Computed values

According to r²SCAN, La6MoO12 [R-3] has a ΔEf of -3.44 eV per atom.

At the r²SCAN+rVV10 level, Hg2P3Cl [C2/c] shows a ΔEf of -0.31 eV per atom.